Simulation summary

(001)-oriented perovskite ScCrO3 surface, 10.0 Å slab
functional: HISS
remark: not the ground state
calculated energy band gap: 4.60 eV

Ta3NbN4O4 (#5)
functional: PBEsol
CBM effective mass: 0.36 mₑ

Ni7Sn (#187), Pt-on-Ni substitution (site 1 of 3), 1 out of 21
functional: PET-OMat-S (machine-learned potential)
substitution energy E_sub: -0.56 eV

L21 NbRu2Al, W-on-Nb substitution, 1 out of 8
functional: MACE-MPA-0 (machine-learned potential)
substitution energy E_sub: 0.97 eV

(100)-oriented Ti2Pd2In surface (#127), 7.4 Å slab
functional: PBEsol
DOS within ~0.2 eV of EF: 1.251 states/eV per atom

La3YSb4 (Cmmm), Sc substituting for Y, 1 in 4
functional: HISS
DOS within ~0.4 eV of EF: 0.073 states/eV per atom

(110)-oriented CaLa4Zn5 surface (#123), 7.8 Å slab
functional: r²SCAN
DOS within ~0.2 eV of EF: 0.857 states/eV per atom

KF (Pm-3m), (110) surface, 6.7 Å film
functional: LAK
ionization energy: 5.84 eV
experiment: KF (Fm-3m): ionisation energy = 10.44 eV (photoelectric threshold)